Computed values

Calculations on a substrate-free Hf₀.₅Zr₀.₅O₂ film with a thickness of 6 cation layers, cut parallel to the (100) plane of the polar Pca21 crystal (c-axis polarization, plane-by-plane Hf/Zr alternation, top and bottom each with 1 × (2 Cl in place of one O) per 26 Å² cell) with r2SCAN+rVV10 (remark: not checked against measurements; the bare film is only metastable) yield an E_sub per substitution of 2 Cl for one O on the pristine slab, using HCl and producing H₂O (negative when energetically favoured) of -1.168 eV and an ionisation potential shift relative to the clean slab (measured from the bulk valence band maximum, averaged over the two faces) of 0.69 eV.
Calculations on a substrate-free ZrO₂ film with a thickness of 8 cation layers, cut parallel to the (011) plane of the polar Pca21 crystal (polar c axis, 1×2 supercell, 1 F⁻ adsorbed on the positive surface and as many O replaced by F on the negative surface per 76 Å² cell) with one-shot HSE06 on r2SCAN+rVV10 orbitals and geometries (remark: not checked against measurements; includes the effect of the field from its faces' net charge; the bare film is only metastable; it may have no barrier to the lower form; only metastable) yield a ΔE per added surface charge pair vs. the bare slab (HF consumed, H₂O released, ΔE < 0 is favorable) of -4.480 eV.
With PBEsol on r2SCAN+rVV10 geometries, we obtain for an isolated AlN(0001) slab of 6 cation planes built from the P6_3mc wurtzite phase (cell: 2×2, cell area: 33 Å², adsorbates per cell: 3 × (F⁻ on positive face + H⁺ on negative face)) (remark: not checked against measurements; the bare film is only metastable) a reaction energy relative to the bare film per pair of charges added to the surfaces, with uptake of HF (negative if favorable) of -5.046 eV.
With PBEsol on r2SCAN+rVV10 geometries, we obtain for a substrate-free HfO₂ film with a thickness of 8 cation layers, cut parallel to the (011) plane of the polar Pca21 crystal (polar axis [001], replacements of 3 O by 2 N, 1 per side per 37 Å² cell) (remark: not checked against measurements; includes the effect of the field from its faces' net charge; the bare film is only metastable) a reaction energy per 3 O replaced by 2 N in the bare film, consuming NH₃ and releasing H₂O (negative if favorable) of 3.666 eV.